{"compound": "Ag3TiF7", "space_group": "R3m, No. 160", "method": "DFT-HSE06", "remark": "doubtful: it includes the strain energy of another functional's geometry", "ΔE_f [eV/atom]": -2.21}
{"compound": "Ge2SiN4", "space_group": "I-42d", "system": "-2% uniaxial strain along [001]", "method": "DFT-PBEsol", "optical transition energy (median) [eV]": 8.471, "strain-induced change in total energy [meV atom⁻¹]": 2.568, "uniaxial stress (tension positive) [GPa]": -3.714}
{"compound": "NiTiO3", "space_group": "R32, No. 155", "system": "-4.5% biaxial strain in the (0001) plane, other dimensions held", "method": "rigid-ion Morse (force field)", "remark": "not the ground state", "strain-induced change in total energy [meV atom⁻¹]": 70.02, "half-trace of the in-plane stress tensor (compression negative) [GPa]": -27.11}
{"compound": "LiNbRhAl", "space_group": "F-43m", "method": "DFT-PBEsol", "bulk modulus B_0 [GPa]": 162}